Task: estimate the B3LYP-D4/C-PCM with no outer waters result for [Ge(H$_2$PO$_4$)(OH)$_3$(H$_2$O)] in water (trigonal bipyramidal, singlet, ligand bound by 1 phosphoryl O, protonated at phosphoryl O ×2; ligand, in any protonation state: phosphate).
Answer: highest vibrational wavenumber in the harmonic approximation 3790 1/cm

Task: estimate the B3LYP-D4/C-PCM with no outer waters result for the monocation [Mn(NO$_3$)(H$_2$O)$_5$]⁺ in water solution (octahedral, sextet, ligand bound by 1 O; ligand, in any protonation state: nitrate).
Answer: highest vibrational wavenumber in the harmonic approximation 3832 1/cm

Task: estimate the B3LYP-D4/C-PCM with no outer waters result for [B(OH)$_3$] in water (trigonal planar, singlet).
Answer: highest vibrational wavenumber in the harmonic approximation 3806 1/cm

Task: estimate the B3LYP-D4/C-PCM with no outer waters result for the monocation [Al(C$_2$H$_6$O$_7$P$_2$)(H$_2$O)$_5$]⁺ in water solution (octahedral, singlet, ligand bound by 1 phosphoryl O, protonated at alcohol O and phosphoryl O ×2; ligand, in any protonation state: 1-hydroxyethane-1,1-diphosphonate).
Answer: highest vibrational wavenumber in the harmonic approximation 3811 1/cm

Q: What does B3LYP-D4/C-PCM with no outer waters give for aqueous [Ga(C2H4NO2)(OH)(H2O)3]⁺ (octahedral, singlet, ligand bound by 1 amine N and 1 carboxyl O; ligand, in any protonation state: glycinate)?
A: The highest vibrational wavenumber in the harmonic approximation is 3818 1/cm.

Q: What does B3LYP-D4/C-PCM with no outer waters give for aqueous [NbOCl2(OH)(H2O)2] (distorted octahedral, singlet)?
A: The highest vibrational wavenumber in the harmonic approximation is 3827 1/cm.